Crystal, Symmetry, Theory, Remark, ΔHf [eV atom⁻¹]
tetragonal Hf2Si2PI, "P4mm, no. 99", r2SCAN+SOC, doubtful: it includes the strain energy of another functional's geometry, -0.67